First-principles data

compound	symmetry	functional	inverse screening length [Å⁻¹]
Ba₄Nb₂O₁₂W	R-3m	a fit to the RPA's screening (on r2SCAN's bands)	1.41